Computed values

Cs2Li2CeS4 (C2/m); r²SCAN+rVV10; average Bader charge of Cs 0.79 e; average Bader charge of Li 0.87 e; average Bader charge of Ce 1.96 e; average Bader charge of S -1.32 e
NiRhAs (P4/nmm); r²SCAN; average Bader charge of Ni 0.11 e; average Bader charge of Rh -0.05 e; average Bader charge of As -0.06 e
PdAu5Zn8 (I-4); r²SCAN; average Bader charge of Pd -0.53 e; average Bader charge of Au -0.74 e; average Bader charge of Zn 0.53 e
Rb3LaP2S8 (P2_1); r²SCAN+rVV10; average Bader charge of Rb 0.84 e; average Bader charge of La 1.95 e; average Bader charge of P 1.63 e; average Bader charge of S -0.97 e
RuIrP (F-43m); r²SCAN; average Bader charge of Ru 0.19 e; average Bader charge of Ir -0.28 e; average Bader charge of P 0.09 e
Ag2PdSnF8 (P-1); r²SCAN; average Bader charge of Ag 0.85 e; average Bader charge of Pd 1.14 e; average Bader charge of Sn 2.82 e; average Bader charge of F -0.71 e
Ca2Cu4GeSb3 (P-4m2); r²SCAN; average Bader charge of Ca 1.44 e; average Bader charge of Cu -0.16 e; average Bader charge of Ge -0.31 e; average Bader charge of Sb -0.64 e
K3AuGe4 (Pmmn); r²SCAN; average Bader charge of K 0.79 e; average Bader charge of Au -0.78 e; average Bader charge of Ge -0.39 e
C10H12CoN6O6 (C2/c); r²SCAN+rVV10; average Bader charge of Co 1.45 e; average Bader charge of C 0.90 e; average Bader charge of O -1.26 e; average Bader charge of N -1.31 e; average Bader charge of H 0.41 e
VMoB2 (Amm2); r²SCAN; average Bader charge of V 1.16 e; average Bader charge of Mo 0.62 e; average Bader charge of B -0.89 e
Sc2CrIr5B2 (P4/mbm); r²SCAN; average Bader charge of Sc 1.69 e; average Bader charge of Cr 1.02 e; average Bader charge of Ir -0.91 e; average Bader charge of B 0.07 e
Fe2Pd4Au3 (C2/m); r²SCAN; average Bader charge of Fe 0.79 e; average Bader charge of Pd -0.18 e; average Bader charge of Au -0.29 e
C13H10CrO5 (P-1); r²SCAN+rVV10; average Bader charge of Cr 1.19 e; average Bader charge of H 0.14 e; average Bader charge of C 0.27 e; average Bader charge of O -1.23 e
Ca2Hg (Pnma); r²SCAN; average Bader charge of Ca 1.27 e; average Bader charge of Hg -2.54 e
Hf2NbBi (P4/mmm); r²SCAN; average Bader charge of Hf 0.77 e; average Bader charge of Nb -0.35 e; average Bader charge of Bi -1.19 e
Hf4ZrCu (P4/mmm); r²SCAN; average Bader charge of Hf 0.34 e; average Bader charge of Zr 0.14 e; average Bader charge of Cu -1.25 e